First-principles data

Mg2Pd (P6_222) was studied in DFT (LDA), where its N(E) within ~0.4 eV of EF equals 0.350 states/eV per atom.